polar orthorhombic (Pca21) ZrO2 with Y on 6.25% of the cation sites and Cl on 3.12% of the anion sites (stress-free, one quasi-random Zr30Y2O62Cl2 cell, single domain, axis 1 the long one and 3 along the polarization as counted from fluorite) was studied in hybrid DFT (HSE06) (remark: not checked against measurements), where its C44 equals 81 GPa, its C55 equals 74 GPa and its C66 equals 109 GPa.
Within r2SCAN+rVV10, the polar Pca2₁ phase of HfO2 with 6.25 cat.% Al and 3.12 cat.% Mo (cell and ions relaxed to zero stress, single Hf29Al2MoO64 SQS cell, single-domain state, 1 along the long axis, 3 along P measured from the fluorite phase) (remark: not checked against measurements) is found to have a C44 of 91 GPa, a C55 of 79 GPa and a C66 of 122 GPa.
Hf0.5Zr0.5O2 (polar orthorhombic Pca2₁) doped with Ba on 6.25% of the cation sublattice and charge-balanced by vacancies on 3.12% of O sites (Hf15Zr15Ba2O62 SQS (one configuration), (111) film, in-plane strain 0% biaxial, single domain, long axis labelled 1, polarization axis labelled 3 with its sense taken from the fluorite parent) was studied in r2SCAN+rVV10 (remark: not checked against measurements), where its C44 equals 87 GPa, its C55 equals 81 GPa and its C66 equals 106 GPa.
ZrO2 (polar orthorhombic Pca2₁) doped with Tm on 6.25% of the cation sublattice and charge-balanced by vacancies on 1.56% of O sites (cell and ions relaxed to zero stress, single Zr30Tm2O63 SQS cell, single-domain state, 1 along the long axis, 3 along P measured from the fluorite phase) was studied in DFT (r2SCAN) (remark: not checked against measurements), where its C44 equals 80 GPa, its C55 equals 72 GPa and its C66 equals 107 GPa.
Within DFT (r2SCAN), polar orthorhombic HfO2 (No. 29) with Y on 6.25% of cation sites, filling adjacent cation planes perpendicular to the b axis one after another, and compensating vacancies on 1.56% of O sites (zero external stress, Hf30Y2O63 periodic cell, one domain, index 1 for the long axis and 3 for the polar axis, pointing along P relative to fluorite) (remark: not checked against measurements) is found to have a C44 of 91 GPa, a C55 of 80 GPa and a C66 of 122 GPa.
Within r2SCAN+rVV10, polar orthorhombic (Pca21) ZrO2 with Mg on 6.25% of the cation sites and Nb on 12.5% of the cation sites (stress-free, one quasi-random Zr26Nb4Mg2O64 cell, single domain, axis 1 the long one and 3 along the polarization as counted from fluorite) (remark: not checked against measurements) is found to have a C44 of 80 GPa, a C55 of 78 GPa and a C66 of 115 GPa.